Computed values

PW6B95-D3(BJ)//ωB97X-D3(BJ) gives the gas-phase insertion Pt(CH3)3Cp + SiCl2 → Pt(SiCl2CH3)(CH3)2Cp (remark: the same calculation in ωB97M-V missed its lab check on transition metals' reaction enthalpies) an enthalpy change of the reaction at 298 K of -294.9 kJ/mol.